Simulation summary

We ran RPBE on rescaled r²SCAN geometries on a free-standing 0.2 nm thick (112) film of Pt2Si (I4/mmm) (1 atomic layer) (remark: this method missed its lab check on elements' work functions) and found that its electron work function is 5.48 eV.
We ran r²SCAN+rVV10 on initially bare Si-Co-Si-trilayer-terminated CoSi₂(111) after adsorption of 12.8 Cl per nm² (1.10 nm² cell) (remark: a rebuilt layer, which a real surface needn't reach) and found that its E_vac − E_F is 5.34 eV and its work function change upon surface modification is 0.01 eV.
When a free-standing 0.61 nm diameter [100] nanowire of tantalum(III) nitride (TaN) (#225) (12 atoms per repeat, as Ta6N6) is calculated with r2SCAN (remark: this method missed its lab check on elements' work functions; partly reconstructed from the ideal cut), the electron work function is 3.30 eV.
We ran RPBE//r²SCAN+rVV10 on TiSi₂(C54)(001), rearranged from the bare surface, at 5.1 adsorbed Br per nm² (1.57 nm² cell) (remark: a rebuilt layer, which a real surface needn't reach) and found that its E_vac − E_F is 5.42 eV and its work function change upon surface modification is 1.12 eV.